Simulation summary

compound, space group, theory, Hf 5d projected DOS at the Fermi level (states/eV per Hf atom), Pd 4d projected DOS at the Fermi level (states/eV per Pd atom), Pt 5d projected DOS at the Fermi level (states/eV per Pt atom)
HfPdPt2, P4/mmm, r²SCAN, 0.076, 0.036, 0.023